First-principles data

We ran PBEsol on the band of the bend of NH bonded to three Al (the lower in wavenumber of 2 such; 2 modes per cell) at the reacting site before the step N-H* + HfCl4 → N-HfCl3* + HCl on AlN(10-10), with one NH2 on each top Al and one H on each top N (0.9 nm² cell) and found that its intensity-weighted mean harmonic frequency is 927 cm⁻¹.
We ran r2SCAN on an In atom (bonded to 6 O; 3.20 Å from the defect) at interstitial H (charge -1; as H on metal; nearest metals In at 2.0 Å, In at 2.0 Å, In at 2.7 Å, In at 3.1 Å and In at 3.2 Å) in In-Zn-O in the amorphous phase (In:Zn at. ratio 5:1) (remark: such values missed their lab check, which had only other elements; a learned potential made the glass; usually not the lowest form at this charge; includes a lasting rearrangement of the glass) and found that its ¹¹⁵In nuclear quadrupole coupling constant (C_Q) is 238 MHz and its quadrupolar asymmetry is 0.58.
We ran HSE06 on Al on Si's site next to B on Si's site in diamond cubic Si (Fd-3m) (charge -1, spin 1/2, about C3v symmetry, nucleus: Si with 4 Si at 2.36 to 2.37 Å, 6.11 Å from the atom with the most spin, mean of 3 alike) (remark: probably depends on the cell's size; the isotropic part lacks core polarization) and found that its ²⁹Si Fermi contact term is -3.56 MHz and its axial component b of the ²⁹Si hyperfine tensor (A∥ = a + 2b) is -2.83 MHz.
We ran r2SCAN on F on O's site next to N on O's site in cubic Y2O3 (Ia-3) (charge 0, C1 symmetry, local vibrational mode: the only one) (remark: may lie within the host's longitudinal optical band) and found that its proportion of the vibrational mode's kinetic energy localised on the nitrogen of the defect is 0.67, its kinetic energy fraction of the mode localized on an Y neighbor at 2.20 Å from the defect N is 0.02 and its tilt of the defect N atom's oscillation direction away from ⟨111⟩ is 9 °.
We ran optB88-vdW//rev-vdW-DF2 on the elementary step CHCCHCHCHO* + O* → CHCCHCHCO* + OH* on Mo(110) (remark: not checked against measurements) and found that its ΔE_rxn (species adsorbed separately) is 0.49 eV.
We ran PBE0-D3(BJ) on gaseous AlH2F and found that its electric dipole moment is 1.42 D, its HOMO energy is -8.81 eV, its calculated HOMO-LUMO gap (E_LUMO − E_HOMO) is 7.37 eV, its zero-point vibrational energy (ZPVE) is 40.1 kJ mol⁻¹ and its entropy S°(T) at T = 298 K is 241 J/(mol K).
We ran LDA on r2SCAN+rVV10 geometries on a thin-film AlN(0001) capacitor (wurtzite phase, SrO-terminated SrMoO3(001) electrodes, short-circuited) (8 cation planes thick, cubic perovskite SrMoO3 strained to fit the film, single domain) (remark: the same calculation in r2SCAN+rVV10 missed its lab check; an electrode reconstructed; an interface reacted; sensitive to spin; includes any change in the interface's bonding) and found that its n-type SBH difference between polarization states (away from minus toward the electrode) is 3.28 eV.
When S-phase MgCuAl2 is calculated with r2SCAN (remark: not checked against measurements), the G/A (ballistic) across (001) is 0.673 ×10¹⁵ S/m², the G/A (ballistic) across (100) is 0.620 ×10¹⁵ S/m², the G/A (ballistic) across (010) is 0.490 ×10¹⁵ S/m², the G/A (ballistic) across (110) is 0.617 ×10¹⁵ S/m², the G/A (ballistic) across (101) is 0.670 ×10¹⁵ S/m² and the G/A (ballistic) across (011) is 0.644 ×10¹⁵ S/m².
We ran PBE0-D3(BJ) on r2SCAN+rVV10 geometries on one H2 molecule in glassy GeS2 (passing through a ring of 9 Ge and 8 S at one periodic cell's bottleneck, centred 2.37 Å from the nearest atom of the undisturbed structure, closest contact 2.49 Å between H of the gas and S of the glass) (remark: not checked against measurements; a learned potential made the glass; the top is approximate, as no saddle converged) and found that its Ea for permeation (highest transition state on the easiest route through the glass vs. the free gas) is 0.23 eV and its migration barrier from the lowest-energy site to the highest saddle point on the most favorable path through the glass is 0.36 eV.
When the gas-phase dissociative ionization e⁻ + TeMe(NCO) → Te(NCO)⁺ + CH3 + 2 e⁻ is calculated with r2SCAN-D4//ωB97X-D3(BJ) (remark: not checked against measurements), the 0 K thermochemical limit for the reaction is 10.67 eV.
When hydroxylated monoclinic ZrO2(-111) (4.5 bridging OH per nm²) with adsorbed CF3COOH (molecular adsorption, coverage 0.75 nm⁻²) is calculated with HSE06-D3//r2SCAN+rVV10 (remark: not checked against measurements; at best metastable, as a reacted form is lower in r2SCAN+rVV10; a bond of the surface opens), the adsorption energy (negative if bound) is -1.59 eV.
We ran r2SCAN+rVV10//rev-vdW-DF2 on CN adsorbed on the Si/Ti-terminated Ti5Si3(0001) surface (remark: the same calculation in rev-vdW-DF2 missed its lab check; run without spin, with rev-vdW-DF2's change with spin added; the program warned about an electronic state) and found that its E_f [CH4(g)/NH3(g)/H2(g) reference] is 0.47 eV.
We ran RPBE on half-Heusler ZnNiSb (remark: not checked against measurements) and found that its G/A (ballistic) across (001) is 0.716 ×10¹⁵ S/m², its G/A (ballistic) across (110) is 0.704 ×10¹⁵ S/m², its G/A (ballistic) across (111) is 0.735 ×10¹⁵ S/m² and its orientation-averaged ballistic conductance per unit area is 0.718 ×10¹⁵ S/m².
When dissociative electron attachment to gas-phase CrO2(OH) producing CrO2⁻ and OH is calculated with PBE0-D3(BJ)//ωB97X-D3(BJ) (remark: not checked against measurements; the double hybrid and the other functionals disagree), the 0 K thermochemical limit for the reaction is 1.32 eV.
When MoF6 adsorbed on bare Co(0001) (coverage 1.19 per nm², intact) is calculated with vdW-DF2 (remark: at best metastable, as a reacted form is lower in r2SCAN+rVV10), the shortest F-Co bond length between adsorbate and surface is 2.08 Å.
When lone Nb atom on substrate-free pristine single-layer graphene is calculated with r2SCAN+rVV10 (remark: this method missed its lab check), the depth of the deepest binding site below the free-atom energy (positive if bound) is 1.24 eV, the transition-state energy relative to the isolated atom, for passage through the sheet is 5.57 eV, the most favorable site energy measured from bulk niobium is 5.52 eV and the ΔETS for passing through the sheet (ref. bulk Nb) is 12.34 eV.
When the gas-phase abstraction CuI + H → Cu + HI is calculated with ωB97M-V//ωB97X-D3(BJ), the κ_Eckart (highest TS, 100 °C) is 1, the κ_Eckart (highest TS, 200 °C) is 1, the κ_Eckart (highest TS, 300 °C) is 1 and the κ_Eckart (highest TS, 400 °C) is 1.
We ran RPBE on Cl2 adsorbed on bare C54-TiSi2(001) (coverage 0.64 per nm², reacted: split into 2 × Cl (on Ti), 1 Cl-Cl bond opened) (remark: not checked against measurements; the thin slab distorts; the surface is metastable, as it has a lower form) and found that its E_ads for reactive adsorption from the gas phase (negative if exothermic) is -5.09 eV.
We ran r2SCAN + transition-state theory with a kT/h prefactor on V_N near the Si2N2O/Si(001) interface (0.2 Å into the Si from interface 1, total charge +2, reaction: H in the N vacancy → the vacancy + H on a nearby anion) (remark: one path at one site in one model; not checked against measurements) and found that its log10(kf/s⁻¹) with zero-point energy correction at 125 °C is -13.3, its log10(kf/s⁻¹) with zero-point energy correction at 400 °C is -2.4, its log10(k_rev/s⁻¹) with zero-point energy correction at 125 °C is -6.2 and its log10(k_rev/s⁻¹) with zero-point energy correction at 400 °C is 1.8.
We ran RPBE on the Σ5 (310)[001] symmetric tilt grain boundary in rock-salt TiN (remark: not checked against measurements) and found that its grain boundary formation energy is 1.685 J/m^2.
When cyclo[CH2CH2CH2CH2CH2CH2CHCH] adsorbate on the Al-terminated θ-CuAl2(001) facet is calculated with rev-vdW-DF2, the adsorption zero-point energy difference, adsorbed minus free state is -0.01 eV, the Bader net charge Q_ads is -1.33 e, the Δφ on adsorption at 1.46 nm² per adsorbate is -0.11 eV and the ω_max of the adsorbate (harmonic) is 2968 cm⁻¹.
We ran ωB97M-V//ωB97X-D3(BJ) on SiH(g) + e⁻ → Si(g) + H⁻(g) (remark: not checked against measurements) and found that its 0 K thermochemical limit for the reaction is 2.33 eV.
When the reaction O-H* + SiPh(OMe)3 → O-SiPh(OMe)2* + MeOH (SiPh(OMe)3 = trimethoxy(phenyl)silane) on amorphous Al2O3 with 7.2 OH/nm² (2.22 nm² slab cell, gas phase at 10 Pa) is calculated with transition-state theory on rev-vdW-DF2//r2SCAN+rVV10 (remark: this method missed its lab check on sticking probabilities; a higher saddle may lie on the way; a lower path may exist; an unconfirmed saddle; one patch of a glass that a learned potential made; the saddle may be that of another motion; the slab has a lower form; with estimated vibrations), the log10 of the net rate per site in s⁻¹ at 150 °C, ignoring competing reactions is 4.3, the log10 of the net rate per site in s⁻¹ at 250 °C, ignoring competing reactions is 4.2, the log10 of the net rate per site in s⁻¹ at 350 °C, ignoring competing reactions is 3.5 and the log10 of the net rate per site in s⁻¹ at 450 °C, ignoring competing reactions is 2.6.
When a substitutional As impurity at the O site in monoclinic hafnia (P21/c) (at the O site with 3 Hf neighbors (average distance 2.08 Å), spin moment 1 μB in the +2 charge state and 0 μB in the +1 charge state, with the +1 charge state in a metastable structure) is calculated with HISS (remark: it has rearranged away from the named sites; one charge is never the lowest (negative U); such values missed their lab check), the Franck–Condon energy EFC in final charge state +2, from the ground-state geometry of initial charge state +1 is 0.98 eV, the Huang-Rhys parameter for charge state +2, from the relaxed geometry of charge state +1 is 24, the effective harmonic phonon energy of the q = +2 potential energy curve in the +2/+1 configuration coordinate diagram is 34 meV, the Franck–Condon energy EFC in final charge state +1, from the ground-state geometry of initial charge state +2 is 1.00 eV, the Huang-Rhys parameter for charge state +1, from the relaxed geometry of charge state +2 is 24 and the effective harmonic phonon energy of the q = +1 potential energy curve in the +2/+1 configuration coordinate diagram is 34 meV.